Calculations on YIrZn (Cmcm, No. 63) with r2SCAN yield a formation energy of -0.7 eV per atom.